Computed values

P42/mnm IrO2(110) on Fd-3m ZnRh2O4(100)
functional: r2SCAN+rVV10 with HSE06 band edges
remark: this method failed a lab check: a barrier's change between two metals on one substrate
Schottky barrier height for electrons: 1.72 eV
Schottky barrier height for holes: 1.21 eV

Mo(110) bonded to paratellurite-structured TeO2(101)
functional: r2SCAN+rVV10
remark: the interface didn't stay intact
film–substrate separation: 1.10 Å

NaH(100) (Fm-3m)/WO3(001) (P4/nmm) heterostructure
functional: r2SCAN+rVV10 with HSE06 band edges
VBO (NaH relative to WO3): 1.49 eV
CBO (NaH relative to WO3): 4.73 eV

In0.1875Ga0.8125As0.9375Sb0.0625/Al0.1875In0.8125As heterojunction on InP(001)
functional: HSE06 with spin–orbit coupling
CBO (Al0.1875In0.8125As relative to In0.1875Ga0.8125As0.9375Sb0.0625): 0.014 eV
VBO (In0.1875Ga0.8125As0.9375Sb0.0625 relative to Al0.1875In0.8125As): 0.189 eV
theoretical energy gap of In0.1875Ga0.8125As0.9375Sb0.0625: 0.548 eV
theoretical energy gap of Al0.1875In0.8125As: 0.751 eV